- anatase TiO2 in I41/amd, Ni on Ti's site, charge -2, spin 1, about D2d symmetry, nucleus: Ti with 6 O at 1.86 to 2.03 Å, 2.99 Å from the atom with the most spin, mean of 4 alike: DD-PBE0 on HSE06 geometries (remark: not checked against measurements) quadrupole coupling constant eQV_zz/h for titanium-47 -8.13 MHz
- tetragonal SrTiO3 in I4/mcm, Tc on Ti's site, charge +2, spin 1/2, about C1 symmetry, nucleus: Ti with 6 O at 1.89 to 2.01 Å, 3.94 Å from the atom with the most spin: HSE (remark: not checked against measurements; some of the distortion may be the host's own) quadrupole coupling constant eQV_zz/h for titanium-47 11.9 MHz, ηQ 0.74
- monoclinic HfO2, (N_O + Ti_Hf) complex, charge +2, spin 1/2, on the O site with 3 Hf at a mean 2.08 Å, about C1 symmetry, nucleus: Ti with 6 O at 1.92 to 2.26 Å and 1 N at 2.01 Å, part of the defect, 2.01 Å from the atom with the most spin: HSE (remark: not checked against measurements) quadrupole coupling constant eQV_zz/h for titanium-47 -39.8 MHz, ηQ 0.45
- Al1 N1, (C_N + Ti_Al) complex, charge -1, spin 1/2, about Cs symmetry, nucleus: Ti with 1 C at 1.93 Å and 3 N at 2.02 to 2.10 Å, part of the defect and with the most spin: DD-PBE0 on HSE06 geometries (remark: not checked against measurements; the sign means little, as η is near 1) quadrupole coupling constant eQV_zz/h for titanium-47 -32.0 MHz